## dissociation of adsorbed MoO2F2 into adsorbed MoOF2 and O on CO-precovered Mo(110) (10.7 CO per nm²), cell cross-section 1.12 nm^2
rev-vdW-DF2 results
remark: the layer rearranges into a higher form than its reference, and a lower one may exist
Mo-O distance in the transition state (breaking bond): 2.56 Å
magnitude of the transition state's imaginary frequency (rigid slab): 69 cm-1
net Bader charge on the adsorbate in the transition state: -1.04 e
zero-point correction to the forward barrier: 0.00 eV